DFT results

## LiGa(111)/Ni2Si(101) interface
r2SCAN+rVV10 results
separation work: 1.93 J/m2
minimum interfacial distance: 2.31 angstrom
work function difference (film minus the substrate): -1.96 eV